Computed values

| formula | symmetry | case | method | remark | result |
|---|---|---|---|---|---|
| clean (100)-oriented TiN surface | - | inhibitor layer of ethanol (bound by EtOH → C2H5O* + ½ H2), in-plane cell area 1.78 nm² | rev-vdW-DF2//r2SCAN+rVV10 | r2SCAN+rVV10 missed its lab check on layers' densities and losses | reaction energy per additional molecule on increasing the coverage from 0 to 0.6 nm⁻² -1.22 eV; reaction energy per additional molecule on increasing the coverage from 0.6 to 1.1 nm⁻² -1.30 eV; reaction energy per additional molecule on increasing the coverage from 1.1 to 2.2 nm⁻² -1.35 eV; reaction energy per additional molecule on increasing the coverage from 2.2 to 2.8 nm⁻² -1.34 eV; reaction energy per additional molecule on increasing the coverage from 2.8 to 3.9 nm⁻² -1.42 eV; reaction energy per additional molecule on increasing the coverage from 3.9 to 4.5 nm⁻² -1.40 eV |
| C segregated at the Σ7 (321)[-111] symmetric tilt grain boundary in fcc Cu | - | one impurity atom per 0.96 nm² | DFT (r2SCAN) | not checked against measurements | free surface segregation energy of an interstitial solute relative to bulk Cu, solute left in place on cleaving (< 0 when bound) -0.57 eV |
| CHNH2(a) → NH2(a) + CH(a) on the ruthenium (10-15) surface | - | - | harmonic transition-state theory on RPBE//rev-vdW-DF2 | - | log10 of the forward rate constant in s⁻¹ at 200 °C 4.4; log10 of the forward rate constant in s⁻¹ at 300 °C 6.0; log10 of the forward rate constant in s⁻¹ at 400 °C 7.2; base-10 logarithm of the per-site reverse rate constant in s⁻¹ at 300 °C and unit coverages -4.7 |
| HCOOH* + F* → HCOO* + HF* on Mo(111) | - | - | harmonic transition-state theory on r2SCAN+rVV10//rev-vdW-DF2 | the same calculation in rev-vdW-DF2 missed its lab check on barriers | log10 k_fwd (s⁻¹ per site, unit coverages) at 200 °C 7.9; log10 k_fwd (s⁻¹ per site, unit coverages) at 300 °C 8.6; log10 k_fwd (s⁻¹ per site, unit coverages) at 400 °C 9.1; base-10 logarithm of the per-site reverse rate constant in s⁻¹ at 300 °C and unit coverages 11.3 |
| acetylacetone (enol) adsorbed on amorphous SiO2 with 4.1 Si-CH3 per nm² | - | intact molecule, surface coverage 0.69 nm^-2 | RPA+rSE@PBEsol//r2SCAN+rVV10 | not checked against measurements; one small patch, and a learned potential made the glass; at best metastable, as a reacted form is lower in r2SCAN+rVV10 | E_ad (negative values indicate attraction to the surface) -0.63 eV |
| SiGe (F-43m) with Sb replacing 3.7% of the Ge atoms (8.7×10²⁰ cm⁻³) | - | ordered alloy, periodically repeated neutral dopants, lattice constants fixed at the undoped r2SCAN values, no SOC | HSE06 on r2SCAN geometries | not checked against measurements | Fermi level relative to the conduction band minimum of the undoped host at the same electron concentration with a jellium background 0.269 eV |
| 4H-silicon carbide | - | F_C–B_C pair, 4H polytype, charge +1, spin 1/2, on the quasi-cubic site of C and the quasi-cubic site of C, about C1 symmetry, nucleus: Si with 4 C at 1.87 to 1.89 Å, 2.91 Å from the atom with the most spin | hybrid DFT (HSE06) | this charge is never the stable one; the isotropic part lacks core polarization | ²⁹Si isotropic hyperfine coupling constant -31.7 MHz; anisotropic part b of the silicon-29 hyperfine interaction (where A∥ = a + 2b) -1.88 MHz |
| β-Si3N4(0001) with 6.0 surface NH2 and 6.0 surface NH species per square nanometre | - | reaction N-H* + N-SiHCl2* → (N)2SiHCl* + HCl (later ligand exchange; following N-H* + SiHCl3 → N-SiHCl2* + HCl; the grafted Si is bonded to one NH of the surface), in-plane supercell area 1.50 nm² | rev-vdW-DF2//r2SCAN+rVV10 | not checked against measurements | energy of reaction to the separated products 1.80 eV; energy of reaction to the separated products, best of the sites examined 1.11 eV; pre-desorption reaction energy (to adsorbed products) 0.93 eV; energy needed to release the adsorbed product into the gas phase 0.87 eV |
| TiAl | P4/mmm | N migration by the interstitial mechanism, at the highest saddle for diffusion in three dimensions, N next to 2 Al and 2 Ti | DFT (r2SCAN) | run without spin, though r2SCAN would give the crystal moments; rough, from a coarse k-mesh | relaxation volume 11.5 Å3 |
| splitting of Si3H8* into SiH3SiH2* and SiH3* on the silicon-terminated (021) face of ZrSi2 (c the shortest axis, b the longest) | - | - | harmonic transition-state theory on r2SCAN+rVV10//rev-vdW-DF2 | the same calculation in rev-vdW-DF2 missed its lab check on barriers; a pose with a barely broken bond is lower; the saddle is mainly another motion than the bond's breaking | log10 of the forward rate constant in s⁻¹ at 200 °C 11.6; log10 of the forward rate constant in s⁻¹ at 300 °C 11.7; log10 of the forward rate constant in s⁻¹ at 400 °C 11.7 |
| rearranged bare monoclinic HfO2(001) after replacement of 11.4 O/nm² with 2 F each | - | removal of one surface atom as HfF4(g), 1.05 nm² slab cell | HSE06//r2SCAN+rVV10 | not checked against measurements; a rebuilt layer, which a real surface needn't reach; an upper bound | minimum removal energy over the sites sampled, any ligands coming from the surface 5.06 eV |
| a shorted capacitor of wurtzite Al0.67Sc0.33N (0001) between Al(111) electrodes | - | 8 cation planes thick, ordered alloy with zigzag chains of the rarer cation, fcc Al strained to fit the film, abrupt single-domain model, with 1/3 N added for each outermost cation at its top interface, at the top electrode | PBEsol with a finer k-mesh on r2SCAN+rVV10 geometries | the same calculation in r2SCAN+rVV10 missed its lab check; an electrode reconstructed; includes any change in the interface's bonding | change in electron Schottky barrier height on polarization reversal (P away from minus toward the electrode) -0.03 eV |
| a free-standing (001) film of 6 cation layers cut from tetragonal (P42/nmc) ZrO2 | - | indexed on a 3.6 × 3.6 × 5.2 Å cell, 1×2 cell, bare | r2SCAN+rVV10 | not checked against measurements; the k-mesh can miss a band edge | bulk-referenced electron affinity (average of the two surfaces) 3.53 eV |
| a-Al2O3 slab with 7.2 surface OH per nm² | - | MoO2Cl2 adsorbed on a full inhibitor layer of pyridine (bound by pyridine → pyridine*; 0.9 per nm²), in-plane cell area 1.11 nm² | r2SCAN+rVV10 | not checked against measurements; one patch of a glass that a learned potential made; the slab has a lower form | adsorption energy for molecular (undissociated) adsorption, negative if favourable -1.77 eV |
| gas-phase ion-pair formation e⁻ + AlH(OMe)2 → Al(OMe)2⁺ + H⁻ + e⁻ | - | - | ωB97M-V//ωB97X-D3(BJ) | not checked against measurements | thermochemical onset at 0 K 9.70 eV |
| binding of the C2H2N3⁻ anion to [Co(H2O)6]²⁺ yielding [Co(C2H2N3)(H2O)5]⁺ + H2O in water | - | ligand, in any protonation state: 1,2,4-triazole | r2SCAN-D4/SMD//B3LYP-D4 with 12 explicit outer waters | the same calculation in ωB97M-V/SMD missed its lab check; the method's mean absolute error on like measurements is 1.9 log units | log₁₀ K_bind (25 °C) 6.8 |